Task: estimate the DFT-PBEsol result for the (010) surface of PtSeTe (C2/m) (6.0 Å film).
Answer: calculated band gap 0.0 eV